a-InGaZnO<sub>4</sub> obtained at a quenching rate of 270 K ps⁻¹, hydroxyl's O at interstitial H (charge -1; with two electrons trapped on metals) by LAK on r2SCAN geometries (remark: such values missed their lab check; a learned potential made the glass; some sites may ionize in a larger cell; some sites aren't minima in HSE06; most sites include a lasting rearrangement of the glass; most sites are probably less stable than at charge +1) -> average magnitude of C_Q = e²qQ/h for ¹⁷O over the 5 sites with a bonding environment of 2 In and 1 Zn 5.27 MHz, average magnitude of C_Q = e²qQ/h for ¹⁷O over the 3 sites with a bonding environment of 1 In and 1 Ga 6.58 MHz, size of the quadrupole coupling C_Q of ¹⁷O (mean over the 4 sites where it's bonded to 1 In, 1 Ga and 1 Zn) 6.15 MHz, average magnitude of C_Q = e²qQ/h for ¹⁷O over the 4 sites with a bonding environment of 1 In and 2 Zn 5.95 MHz